Q: What does DFT (LDA) give for a (010)-oriented VCoNi2Si5 surface (space group Imm2) (thickness t = 3.8 Å) (remark: doubtful: it includes the strain energy of another functional's geometry)?
A: The surface energy is 1.96 J/m².

Task: estimate the DFT-r2SCAN result for Gd2Co2B3C (space group P1).
Answer: density of states within about 0.4 eV of the Fermi level 0.478 states/eV per atom, spin polarisation near the Fermi level 5.08 %, largest spin moment on one atom 7.029 μB and energy of mixing from GdCoC2 and GdCoB2 in the Cc structure 4.369 meV/atom

Task: estimate the DFT (LDA) result for a neutral Ga-on-Ag antisite (site 2 of 2) in Ag6ZnGa5 (space group C2/m) (36-atom cell).
Answer: density of states within about 0.4 eV of the Fermi level 0.330 states/eV per atom

Q: What does DFT-r2SCAN give for the (001) surface of TiPdP (space group Pnma) (7.3 Å film)?
A: The work function is 3.77 eV.

Task: estimate the vdW-DF-cx result for a sheet of ThSe2Cl2 (space group C2/m) (2 layers).
Answer: electron affinity 4.43 eV

Task: estimate the DFT-PBEsol result for a (10-10)-oriented Zr2MoB6 surface (space group P6/mmm) (thickness t = 9.3 Å).
Answer: density of states within about 0.2 eV of the Fermi level 0.282 states/eV per atom

Q: What does B3LYP give for the neutral point defect Te_Sb in antimony telluroiodide (space group C2/m) (36-site supercell)?
A: The calculated widest gap near the Fermi level is 1.108 eV, the calculated gap between filled and empty levels is 1.108 eV, the net spin moment of the cell is 1 μB and the largest spin moment on one atom is 0.362 μB.
In experiments on undoped SbTeI (phase not stated), the optical gap is 1.25 eV (along c, light polarised E parallel to c).

Q: What does DFT-PBEsol give for the point defect Cu_Ti in Cu3Au-type TiPt3 (1 of 8 replaced) (remark: doubtful)?
A: The substitution energy is 2.01 eV.